When the band of the rock of CH3 bonded to O (6 modes per cell) at the reacting site before the step O-Hf(OMe)3* → O-HfH(OMe)2* + H2C=O (earlier: Hf(OMe)4 monomer binds at O-H and loses OMe as MeOH) on SiO2(101) (α-cristobalite, 4.9 single silanols/nm²) (simulation cell of 1.6 nm²) is calculated with r2SCAN+rVV10 (remark: such values missed their lab check in r2SCAN+rVV10), the harmonic wavenumber (intensity-weighted mean) is 1180 cm-1 and the harmonic wavenumber with D in place of H is 913 cm-1.